Crystal, Space group, Case, Theory, Remark, Effective mass of electrons [m_e], expt.
orthorhombic NaScHf2O6, Pmm2, -, PBEsol, -, 0.79, -
trigonal ordered MoS1.5Se0.5, P3m1, biaxially strained by +1.5% in the (0001) plane, PBE+D3(BJ), -, 0.62, -
monoclinic magnesium metasilicate, C2/m, -, PBEsol, -, 0.41, -
MoSTe, -, "sheet, +2% uniaxial strain along a shortest lattice vector", PBEsol, -, 0.67, -
tetragonal yttrium orthotantalate, P-4m2, -, PBEsol, doubtful, 0.65, -
alpha-BIBO, -, -, PBE, -, 0.96, -
tetragonal ZrSi5N8, I-4, "(001)-plane biaxial strain: +1.5%, cell clamped out of plane", GFN1-xTB (tight binding), -, 4.60, -
rhombohedral GaAl6N7, R3m, biaxially strained by +1.5% in the (0001) plane, PBEsol, -, 0.38, -
orthorhombic sodium metagermanate, Cmc21, -, AM05, -, 0.43, -
orthorhombic GeHf2O6, C222, biaxially strained by -1% in the (100) plane, PBE, -, 0.65, -
quartz (silicon(IV) oxide), P3221, "(0001)-plane biaxial strain: +2.4%, cell clamped out of plane", r²SCAN, -, 0.51, "SiO2 (amorphous): electron mass 0.5 m_e (film, tunnelling effective mass, thermally grown thin oxide, Fowler-Nordheim tunnelling)"
trigonal ordered Cd0.25Zn0.75S, P3m1, "uniaxially strained by +2.4% along [1-100], zero transverse strain", PBE, -, 0.16, -
monoclinic ordered Sn0.75Ge0.25O, C2/m, P = 6 GPa, GLLB-SC, -, 0.32, -
monoclinic ordered Ge0.25Si0.75O2, C2/m, "(010)-plane biaxial strain: +2%, cell clamped out of plane", PBE, -, 0.39, -
Ba2SrSn3O9, P4/mmm, -, r²SCAN, -, 0.21, -
hexagonal titanium orthosilicate, P-6m2, -, r²SCAN, doubtful, 6.93, -
rhombohedral Cd3ZnS2Se2, R3m, biaxially strained by -3% in the (11-20) plane, PBEsol, -, 0.09, -
Ge2SeTe, Pmn21, -, rev-vdW-DF2, doubtful: the gap is so narrow that the bands may be inverted, 0.24, -
rhombohedral ordered Ga0.5Al0.5P, R3m, -, PBE, -, 0.38, -
rhombohedral SrAl2HfO6, R32, -, PBE, -, 0.62, -
monoclinic MgCd4S3Se2, Cm, with the lattice vectors of MgPb4S3Se2, PBE, -, 0.14, -
trigonal ordered MoS0.25Se1.75, P3m1, "(0001)-plane biaxial strain: -1.5%, cell clamped out of plane", PBE+D3(BJ), -, 0.51, -
orthorhombic Na4Au2SbAs, Amm2, -, GLLB-SC, doubtful, 0.24, -
orthorhombic ordered Sn0.5Ge0.5O2, Pmn21, "[001], [100] shear strain component = +2.25%", PBE, doubtful: the differences between the cells may be largely numerical noise or rounding, 0.17, -
rock-salt lithium bromide, -, P = 1.5 GPa, PBEsol, -, 0.34, -
trigonal ScGa2AlN4, P3m1, biaxially strained by +3.6% in the (0001) plane, r²SCAN, -, 0.22, -
trigonal PbCdS2, P3m1, P = 1.5 GPa, WC, -, 0.39, -
KLiTa2O6, C2, -1% biaxial strain in the (010) plane, PBEsol, -, 2.50, -
tetragonal Ba2ZrTiO6, P4/mmm, P = 10 GPa, PBE, doubtful, 0.67, -
tetragonal CaFCl, P4/nmm, "(001)-plane biaxial strain: +1.5%, cell clamped out of plane", PBE, -, 0.74, -
tetragonal tantalum(III) nitride, I41md, biaxially strained by +2% in the (001) plane, GLLB-SC, doubtful, 0.59, -
zinc-blende ZnS, F-43m, biaxially strained by -2.4% in the (001) plane, revPBE, -, 0.18, "unstrained ZnS (zincblende, F-43m): electron mass 0.34 m_e (average mass at zone centre)"